First-principles data

At the r2SCAN+rVV10 level, an N atom (in C8H26N4Zr; bonded to 2 C and Zr; one of 2 alike) of reacted Zr(NMe2)4 (turned into C8H26N4Zr (with H2 from the slab, on O)) on hydroxylated (1̄11) facet of m-HfO₂ bearing 2.3 terminal and 2.3 bridging OH groups plus 2.3 adsorbed H₂O per nm² (adsorbed at an areal density of 0.76/nm²) (remark: other products may be lower) shows a shortest bond length N-C of 1.44 Å, a longest bond length N-C of 1.45 Å, a bond length N-Zr of 2.03 Å and a height above the adsorbate-free surface's top heavy atom of 2.8 Å.